Calculated properties

Task: estimate the result of a mean-field microkinetic model on r2SCAN+rVV10//rev-vdW-DF2 (worse than guessing on published processes) for Ir growth on Ir(211) by thermal ALD with alternating pulses of Ir(C2H4)2(acac) and H2O (doses: 10 Pa for 2 s then 100 Pa for 10 s, with 5 s purges, acac: acetylacetonate) (remark: this model missed its lab check; every site acts as a step edge in the model; the model has no sink for the precursor's carbon, so any that stays limits growth; no growth of Ir, with solid C favoured; that may be false, as this functional puts deposition too far uphill).
Answer: net Ir atom uptake per ALD cycle at 100 °C 0.00 atoms/nm²